At the HSE06 level, a Si–C defect pair (Si_Al–C_Al) in α-aluminum oxide (charge +1, spin 1/2, about C3 symmetry, nucleus: O with 1 C at 1.39 Å and 3 Al at 1.97 to 2.17 Å, 1.39 Å from the atom with the most spin, mean of 3 alike) shows an isotropic ¹⁷O hyperfine constant A_iso of -15.3 MHz, an anisotropic ¹⁷O hyperfine coupling constant b (A∥ = a + 2b) of -13.6 MHz, a ¹⁷O quadrupolar coupling constant C_Q of -9.03 MHz, an asymmetry of the EFG tensor of 0.25, a ∫(ρ↑ − ρ↓) dV over the atom's Voronoi cell of 0.067 electrons and a l = 0 projected spin population in the atom's PAW sphere of 0.002 electrons. According to DD-PBE0 on HSE06 geometries, Sn on Y's site in cubic Y2O3 [Ia-3] (charge -2, spin 1/2, on the Y site with 6 O at a mean 2.28 Å, about C3 symmetry, nucleus: O with 3 Y at 2.16 to 2.26 Å, 2.84 Å from the atom with the most spin, mean of 3 alike) (remark: this charge is never the stable one) has an isotropic ¹⁷O hyperfine constant A_iso of -25.5 MHz, an anisotropic ¹⁷O hyperfine coupling constant b (A∥ = a + 2b) of -4.18 MHz, a ¹⁷O quadrupolar coupling constant C_Q of -1.50 MHz and a ∫(ρ↑ − ρ↓) dV over the atom's Voronoi cell of 0.042 electrons. According to HSE06, a N–N defect pair (N_O–N_O) in ordered Hf0.5Zr0.5O2 [No. 7] (polar orthorhombic phase, Hf and Zr in alternate (001) planes, charge -1, spin 1/2, on the O site with 2 Hf and 1 Zr at a mean 2.11 Å and the O site with 2 Hf and 2 Zr at a mean 2.19 Å, about C1 symmetry, nucleus: O with 2 Zr at 2.02 to 2.22 Å and 1 Hf at 2.11 Å, 2.86 Å from the atom with the most spin) (remark: this charge is never the stable one) has an isotropic ¹⁷O hyperfine constant A_iso of -9.34 MHz, an anisotropic ¹⁷O hyperfine coupling constant b (A∥ = a + 2b) of -3.69 MHz, a ∫(ρ↑ − ρ↓) dV over the atom's Voronoi cell of 0.020 electrons, a l = 0 projected spin population in the atom's PAW sphere of 0.001 electrons and a p-projected spin magnetization within the atom's PAW sphere of 0.018 electrons. According to r²SCAN on HSE06 geometries, a H–Si defect pair (H_i–Si_Zr) in monoclinic zirconium dioxide (charge 0, spin 1/2, about C1 symmetry, nucleus: O with 3 Zr at 2.10 to 2.20 Å, 2.63 Å from the atom with the most spin) (remark: this charge is never the stable one; in a test radical the isotropic part was over 25% off the all-electron value) has an isotropic ¹⁷O hyperfine constant A_iso of -23.3 MHz and an anisotropic ¹⁷O hyperfine coupling constant b (A∥ = a + 2b) of -4.11 MHz. According to HSE06, Te on O's site in monoclinic HfO2 [P21/c] (charge +1, spin 1/2, on the O site with 3 Hf at a mean 2.08 Å, about C1 symmetry, nucleus: O with 4 Hf at 2.08 to 2.33 Å, 2.84 Å from the atom with the most spin) (remark: this charge is never the stable one) has an isotropic ¹⁷O hyperfine constant A_iso of -9.62 MHz, an anisotropic ¹⁷O hyperfine coupling constant b (A∥ = a + 2b) of -2.14 MHz, a ¹⁷O quadrupolar coupling constant C_Q of -1.24 MHz, an asymmetry of the EFG tensor of 0.43, a ∫(ρ↑ − ρ↓) dV over the atom's Voronoi cell of 0.016 electrons and a l = 0 projected spin population in the atom's PAW sphere of 0.001 electrons. According to HSE06, an Os dopant on a Mg site in magnesium oxide (MgO) (charge +1, spin 1/2, about D4h symmetry, nucleus: O with 6 Mg at 2.07 to 2.11 Å, 4.69 Å from the atom with the most spin, mean of 8 alike) has an isotropic ¹⁷O hyperfine constant A_iso of -0.54 MHz, an anisotropic ¹⁷O hyperfine coupling constant b (A∥ = a + 2b) of -0.26 MHz, a ¹⁷O quadrupolar coupling constant C_Q of -0.12 MHz, a ∫(ρ↑ − ρ↓) dV over the atom's Voronoi cell of 0.001 electrons and a p-projected spin magnetization within the atom's PAW sphere of 0.001 electrons. According to PBEsol on HSE06 geometries, a Ni dopant on a La site in hexagonal lanthana (charge 0, spin 3/2, about C3v symmetry, nucleus: O with 1 Ni at 1.86 Å and 3 La at 2.53 to 2.59 Å, 1.86 Å from the atom with the most spin, mean of 3 alike) has an isotropic ¹⁷O hyperfine constant A_iso of -11.5 MHz, an anisotropic ¹⁷O hyperfine coupling constant b (A∥ = a + 2b) of 6.02 MHz, a ¹⁷O quadrupolar coupling constant C_Q of -3.54 MHz and a ∫(ρ↑ − ρ↓) dV over the atom's Voronoi cell of 0.280 electrons. At the PBEsol on HSE06 geometries level, a Zr–Li defect pair (Zr_Ga–Li_Ga) in β-gallium(III) oxide (charge +1, spin 1, on the Ga site with 4 O at a mean 1.84 Å and the Ga site with 6 O at a mean 2.00 Å, about C1 symmetry, nucleus: O with 3 Ga at 1.86 to 2.00 Å, 4.95 Å from the atom with the most spin) shows an isotropic ¹⁷O hyperfine constant A_iso of -11.2 MHz, an anisotropic ¹⁷O hyperfine coupling constant b (A∥ = a + 2b) of -14.6 MHz, a ¹⁷O quadrupolar coupling constant C_Q of 2.77 MHz and a ∫(ρ↑ − ρ↓) dV over the atom's Voronoi cell of 0.181 electrons.